Computed values

Crystal, Symmetry, Case, Functional, Remark, Result
rhombohedral Ga₄AlN₃Sb₂, R3m, -, r2SCAN meta-GGA, -, volume 17 Å³/atom
V6CoSe2, P-62m, -, GGA-PBEsol, without LO-TO splitting, highest zone-center phonon 334 cm-1
tetragonal Mg₂AgGaTe₄, I4̄2m, +4.5% uniaxial strain along [001], r2SCAN+SOC, -, "energy relative to the unstrained cell 5.436 meV/atom; uniaxial stress, positive in tension 1.279 GPa"
GaAlS3, Cc, "+1.5% uniaxial strain along [001], other dimensions held", GGA-PBEsol, -, static dielectric constant 10